DFT-r2SCAN predicts that Ba₃Cu₂O₄Cl₂ (Pmma, #51) has a bulk modulus K of 60 GPa.

DFT-r2SCAN gives CaAg₁₀Ga₂ (Fmmm, #69) an average QTAIM charge of Ca of 1.46 e, an average QTAIM charge of Ag of -0.17 e and an average QTAIM charge of Ga of 0.13 e.

r²SCAN+U gives Rb₂U(PO₄)₂ (P3̄, #147) a P 3p orbital occupancy per atom of 1.0, a band center ε_3p − E_VBM of occupied P states of -6.49 eV, an O 2p orbital occupancy per atom of 5.0 and a band center ε_2p − E_VBM of occupied O states of -4.22 eV.

DFT-r2SCAN predicts that Sr2Pt4AgGa3 (P-4m2) has a real permittivity ε′ at 633 nm of -6.4 and an imaginary relative permittivity (2nk) at 633 nm of 13.

DFT-r2SCAN gives the 119Sn Mössbauer spectrum of CeAgSn (P63mc) an isomeric shift of Sn referred to CaSnO₃ or SnO₂ of 1.82 mm/s, a quadrupole splitting (QS) at the Sn site of -0.38 mm/s, a principal component of the electric field gradient at the tin site of 4.57 ×10²¹ V/m² and a η of the EFG at Sn of 0.02.

DFT-r2SCAN predicts that HfTiRhIr (F-43m) has a distance between the nearest hafnium and iridium atoms of 2.76 angstrom and a distance between the nearest titanium and rhodium atoms of 2.76 angstrom.

DFT-r2SCAN predicts that AgZnRuF₆ (P3̄1c, #163) has a distance between the nearest ruthenium and fluorine atoms of 2.01 angstrom, a distance between the nearest zinc and fluorine atoms of 2.04 angstrom and a distance between the nearest silver and fluorine atoms of 2.44 angstrom.

r²SCAN+rVV10 gives La₄SiAsSe₂ (P2/m, #10) a band center ε_4s − EF of occupied As states of -10.39 eV, an As 4p orbital occupancy per atom of 3.8, a band center ε_4p − EF of occupied As states of -2.40 eV, a Se 4p orbital occupancy per atom of 4.5 and a band center ε_4p − EF of occupied Se states of -3.98 eV.

DFT-r2SCAN gives Ni₃PdSi₄ (P2₁/m, #11) a distance between the nearest nickel and silicon atoms of 2.26 angstrom and a distance between the nearest palladium and silicon atoms of 2.38 angstrom.

DFT-r2SCAN predicts that ZrNb₂Si₂ (P4/mbm, #127) has a C11 of 366 GPa, a C12 of 89.6 GPa, a C13 of 103 GPa, a C33 of 304 GPa, a C44 of 125 GPa and a C66 of 114 GPa.

DFT-r2SCAN predicts that LaMg₂Si₂ (P4/mmm, #123) (remark: metallic, and in good metals electrons carry most of the heat) has a κel at 300 K from the Wiedemann–Franz relation of 35 W/(m K), a ratio of bulk to shear moduli (K/G) of 1.29, a longitudinal elastic wave velocity (vl) of 6.15 km/s, a S-wave velocity VS of 3.80 km/s, an average sound speed v_avg of 4.19 km/s, a characteristic Debye temperature Θ of 447 K and a minimal lattice thermal conductivity (k_min) of 0.98 W/(m K).

DFT-r2SCAN predicts that LaSc₂NiIr₂Sn₃ (Amm2, #38) has an interband part of Im ε(ω) at a photon energy of 0.5 eV of 51, an interband part of Im ε(ω) at a photon energy of 0.75 eV of 24, an interband part of Im ε(ω) at a photon energy of 1 eV of 25, an interband part of Im ε(ω) at a photon energy of 1.25 eV of 27, an interband part of Im ε(ω) at a photon energy of 1.5 eV of 28 and an interband part of Im ε(ω) at a photon energy of 2 eV of 20.

r²SCAN+rVV10 predicts that C12H12CdCl2N4 (P-1) has a principal component of the electric field gradient at the cadmium site of -4.76 ×10²¹ V/m² and a η of the EFG at Cd of 0.83.

r²SCAN shifted to the HSE06 gap gives glaserite-type K₃LuV₂O₈ a RI at 589 nm (polarization ⊥ c) of 1.86 and a RI at 589 nm (along c) of 1.93.

r²SCAN shifted to the HSE06 gap predicts that SrAgTeF (P4/nmm, #129) has a RI (long-wavelength limit) of 2.45, an ion-clamped dielectric constant of 6.00, a refractive index at a wavelength of 589 nm of 2.68, an optical anisotropy Δn in the long-wavelength limit of 0.008, an optical birefringence at 589 nm of 0.083 and an optical absorption edge at 1 μm⁻¹ (direct transitions only) of 2.26 eV.

r²SCAN+rVV10 predicts that BaLaCuSe₂S (Cmcm, #63) has an average QTAIM charge of Ba of 1.46 e, an average QTAIM charge of La of 1.82 e, an average QTAIM charge of Cu of 0.34 e, an average QTAIM charge of Se of -1.19 e and an average QTAIM charge of S of -1.24 e.

DFT-r2SCAN predicts that Pd3Bi2As (Cmc21) has an abs(CQ) for As of 46.5 MHz and a frequency of the uppermost As NQR line of 23.5 MHz.

r²SCAN+U predicts that RbMnHP₃O₁₀ (C2, #5) has a theoretical minimum vertical gap between the valence and conduction bands of 1.24 eV.

DFT-r2SCAN gives YSc₂Zr (C2/m, #12) a formation energy of 0.06 eV/atom.

DFT-r2SCAN gives PtCuSb (Cmce, #64) a Sb 5p orbital occupancy per atom of 3.3 and a band center ε_5p − EF of occupied Sb states of -4.11 eV.

DFT-r2SCAN gives Zr₂SbAs (R3m, #160) an interband part of Im ε(ω) at a photon energy of 3 eV of 13 and an interband part of Im ε(ω) at a photon energy of 5 eV of 9.8.

DFT-r2SCAN gives V₃C₂ (R3̄c, #167) a V 3d orbital occupancy per atom of 3.9, a band center ε_3d − EF of occupied V states of -2.76 eV, a C 2p orbital occupancy per atom of 3.3 and a band center ε_2p − EF of occupied C states of -4.53 eV.

DFT-r2SCAN gives Sc₂AuZn (P4/mmm, #123) a hyperbolic window width of 0.00 eV and a mean interband ε″ (800–2500 nm) of 37.

DFT-r2SCAN predicts that SrAl2Sn2 (I4/mmm) has an interband part of Im ε(ω) at a photon energy of 0.5 eV of 9.6, an interband part of Im ε(ω) at a photon energy of 0.75 eV of 17, an interband part of Im ε(ω) at a photon energy of 1 eV of 15, an interband part of Im ε(ω) at a photon energy of 1.25 eV of 17, an interband part of Im ε(ω) at a photon energy of 1.5 eV of 18 and an interband part of Im ε(ω) at a photon energy of 2 eV of 24.